First-principles data

crystal  case  functional  remark  quadrupole coupling C_Q of ¹¹⁵In [MHz]  field-gradient asymmetry η
a-InGaZnO (In:Ga:Zn = 2:1:1)  In atom (neighbours O at 2.05, 2.06, 2.13, 2.14 and 2.20 Å; nearest metal In at 3.20 Å; 2.44 Å from the defect) at interstitial H (charge +1; as a hydroxyl; nearest metals Ga at 2.3 Å, In at 2.4 Å, Ga at 2.5 Å, Ga at 2.8 Å and In at 3.0 Å)  LAK on r²SCAN geometries  such values missed their lab check, which had only other elements; a learned potential made the glass; the sign means little, as η is near 1  117  0.90